DFT results

Ba2ZnAl in #44, -2.25% (100) biaxial strain
functional: hybrid DFT (HSE06)
remark: doubtful: the k-mesh, or the interpolation on it, may be too coarse
electronic density of states near the Fermi level (within about 0.2 eV): 0.545 states/eV per atom
⟨vF⟩: 4.304 10⁵ m/s
ΔE vs. the undeformed cell: 6.570 meV/atom